Simulation summary

r2SCAN-D4//ωB97X-D3(BJ) run on gas-phase ligand exchange between Al(CH3)2Cl and SiF4 to form Al(CH3)ClF and SiF3CH3 (remark: not checked against measurements) finished: reaction enthalpy at 298 K = -56.4 kJ/mol
r2SCAN-D4//ωB97X-D3(BJ) run on gas-phase ligand exchange via proton transfer PtCl2(CO)2 + (CH3)2NNH2 → Pt(CH3N(CH3)NH)Cl(CO)2 + HCl (remark: the same calculation in ωB97M-V missed its lab check on transition metals' reaction enthalpies) finished: reaction enthalpy at 298 K = 42.5 kJ/mol
CCSD(T)//ωB97X-D3(BJ) run on gas-phase reaction Ti(CH3)Cl3 + HCOOH → Ti(HCOO)(CH3)Cl2 + HCl (remark: the same calculation in ωB97M-V missed its lab check on transition metals' reaction enthalpies) finished: reaction enthalpy at 298 K = 10.8 kJ/mol
CCSD(T)//ωB97X-D3(BJ) run on the gas-phase ligand exchange In(C2H5)Cl2 + Zn(C2H5)2 → In(C2H5)2Cl + Zn(C2H5)Cl (remark: not checked against measurements) finished: reaction enthalpy at 298 K = -35.0 kJ/mol
PW6B95-D3(BJ)//ωB97X-D3(BJ) run on gas-phase reaction SiHClF2 + HF → SiHF3 + HCl finished: reaction enthalpy at 298 K = -55.7 kJ/mol
r2SCAN-D4//ωB97X-D3(BJ) run on gas-phase reaction between BCl3 and SiHCl yielding the insertion product BCl2SiHCl2 finished: reaction enthalpy at 298 K = -207.3 kJ/mol
r2SCAN-D4//ωB97X-D3(BJ) run on formation of Hf(CH3O)3(HCHO) and OH from Hf(CH3O)4 and a free O atom via gas-phase abstraction (remark: the same calculation in ωB97M-V missed its lab check on transition metals' reaction enthalpies) finished: reaction enthalpy at 298 K = -62.0 kJ/mol
r2SCAN-D4//ωB97X-D3(BJ) run on gas-phase oxidative addition RhCp + Cl2 → RhCpCl2 (remark: the same calculation in ωB97M-V missed its lab check on transition metals' reaction enthalpies) finished: reaction enthalpy at 298 K = -485.8 kJ/mol
CCSD(T)//ωB97X-D3(BJ) run on the gas-phase abstraction Al(C2H5)3 + Br → Al(CH3CH)(C2H5)2 + HBr finished: reaction enthalpy at 298 K = 20.7 kJ/mol
PBE0-D3(BJ)//ωB97X-D3(BJ) run on gas-phase reaction BBr3 + (CH3)2NNH2 → BBr2NHN(CH3)2 + HBr finished: reaction enthalpy at 298 K = -70.6 kJ/mol
ωB97M-V//ωB97X-D3(BJ) run on vapor-phase reaction CpRu(CO)2Et + TiCl4 ⟶ CpRu(CO)2Cl + Ti(C2H5)Cl3 (remark: not checked against measurements) finished: reaction enthalpy at 298 K = 44.3 kJ/mol, Gibbs energy of reaction at 100 °C and 1 bar = 33.2 kJ/mol, Gibbs energy of reaction at 200 °C and 1 bar = 30.6 kJ/mol, Gibbs energy of reaction at 300 °C and 1 bar = 27.9 kJ/mol, Gibbs energy of reaction at 400 °C and 1 bar = 25.2 kJ/mol
CCSD(T)//ωB97X-D3(BJ) run on gas-phase reaction B(CH3)3 + CH3OH → B(CH3)2(OCH3) + CH4 finished: reaction enthalpy at 298 K = -144.9 kJ/mol